Calculated properties

Compound, Case, Method, Remark, "Mean ICOHP in the starting surface of the copper–copper back bonds that remain intact, surface Cu subsequently bonded to 1 added N [eV]", "Average back-bond ICOHP to Cu after surface modification (unbroken bonds, surface Cu with 1 added N) [eV]"
N/Cu(111) with 4.6 N atoms nm⁻² adsorbed on the originally clean surface, "periodic surface cell, 0.66 nm² in area", r2SCAN+rVV10, "a rebuilt layer, which a real surface needn't reach; from a provisional projection", -0.85, -0.80